Simulation summary

| formula | space group | system | lab value | theory | remark | result |
|---|---|---|---|---|---|---|
| Ag1 Pd2 Sc4 | R-3m | (0001) facet, 7.4 Å thick film | - | r²SCAN+rVV10 | - | density of states N(E) averaged over approximately EF ± 0.2 eV 0.707 states/eV per atom |
| C1 Mn2 Sc2 Si2 | I4/mmm | point defect V_C^0, 35-atom supercell, referenced to the pure elements | - | DFT (PBEsol) | - | energy of formation 0.25 eV |
| CaBe2Ge2-type ThCo2P2 | - | (100) facet, 4.0 Å thick film | - | r2SCAN meta-GGA | doubtful: so small a gap may close between the k-points | calculated Eg 0.02 eV |
| Ir3 O8 W1 | Immm | - | - | PET-OMat-S (machine-learned potential) | - | cell volume per atom 11.2 Å³/atom |
| Co2 Fe3 Pd1 | P4/mmm | point defect Pt_Fe (site 3 of 3), 8.33% Pt doping | - | DFT (PBEsol) | - | density of states N(E) averaged over approximately EF ± 0.4 eV 0.872 states/eV per atom; spin polarisation of the electronic states near the Fermi level -54.09 %; net μ_spin per cell 45.52 μB; highest spin magnetic moment among all atomic sites 2.845 μB |
| RbAgH2Br4 | I222 | (100) surface, 9.2 Å film | - | HISS | - | CBM depth below vacuum 2.63 eV |
| In1 Nb1 Ti2 | Fm-3m | point defect Zr_Ti, 1 out of 16 | - | SevenNet-0 (machine-learned potential) | - | energy of substitution 0.20 eV |
| Al12 W1 | Im-3 | point defect Sn_Al, 1 out of 24 | - | HSE06 hybrid DFT | - | density of states N(E) averaged over approximately EF ± 0.4 eV 0.250 states/eV per atom |
| Ba2 Fe1 Nb1 O6 | Fm-3m | point defect Cl_O, 1 out of 24 | - | DFT (PBEsol) | not the ground state | net μ_spin per cell 19 μB; highest spin magnetic moment among all atomic sites 3.790 μB |
| Au1 Ir2 Sc4 | R-3m | - | - | HSE06 hybrid DFT | - | density of states N(E) averaged over approximately EF ± 0.4 eV 0.440 states/eV per atom |
| Mn4 V3 W1 | Pmmm | point defect Mn_V^0 (8-fold site), 32-atom supercell, referenced to the pure elements | - | DFT (PBEsol) | - | energy of formation 0.89 eV |
| Ba2Al | I4/mmm | neutral Al vacancy, 27-atom cell, Al-rich | - | r2SCAN meta-GGA | doubtful | energy of formation 0.43 eV |
| LaIrRhSnP | P4/nmm | (100) surface, 6.2 Å film | - | DFT (PBEsol) | - | density of states N(E) averaged over approximately EF ± 0.2 eV 0.642 states/eV per atom |
| Au6 Ge1 Sr1 | R-3m | (11-20) facet, 10.3 Å thick film | - | HISS | - | electron work function 4.59 eV |
| Sc2IrCo | P4/mmm | - | - | r2SCAN meta-GGA | - | density of states N(E) averaged over approximately EF ± 0.4 eV 0.386 states/eV per atom; spin polarisation of the electronic states near the Fermi level 1.72 %; highest spin magnetic moment among all atomic sites 1.230 μB |
| Fe1 Li1 O6 Sn2 | C2/c | (001) facet, 11.0 Å thick film | - | r²SCAN+rVV10 | not the ground state | calculated Eg 1.24 eV |
| Cd1 In1 Sb1 Se1 | R3m | (11-20) facet, 13.4 Å thick film | - | HSE06 hybrid DFT | - | surface energy 0.32 J/m² |
| Bi2 Cd1 Sn1 | I-42d | (110) facet, 7.1 Å thick film | - | HSE06 hybrid DFT | - | calculated Eg 0.24 eV |
| LaPt2PdSi2 | C2/m | Au substituting for Pt, 1 in 8 | - | r2SCAN meta-GGA | - | density of states N(E) averaged over approximately EF ± 0.4 eV 0.444 states/eV per atom |
| Co2 Mn1 Ni12 | C2/m | - | - | vdW-DF2 | - | ΔHf 0.00 eV atom⁻¹ |
| B1 In1 P2 | R3m | point defect Ge_In (site 2 of 2), 1 out of 8 | - | OFR2 | - | density of states N(E) averaged over approximately EF ± 0.4 eV 0.153 states/eV per atom |
| MgGeSbAs | I212121 | - | - | HSE06 hybrid DFT | - | calculated Eg 1.02 eV |
| wurtzite CdSe | P63mc | Ga substituting for Cd, 1 in 18 | undoped CdSe (hexagonal, P63mc): band gap = 1.75 eV | HSE06 hybrid DFT | - | calculated width of the largest electronic gap close to EF 1.351 eV; calculated HOMO-LUMO energy gap ΔEHL 0.000 eV |
| paramontroseite VO2 | - | point defect H_O (site 1 of 2), 1 out of 16 | - | HSE06 hybrid DFT | - | density of states N(E) averaged over approximately EF ± 0.4 eV 0.071 states/eV per atom; spin polarisation of the electronic states near the Fermi level 99.99 %; net μ_spin per cell 9 μB; highest spin magnetic moment among all atomic sites 1.171 μB |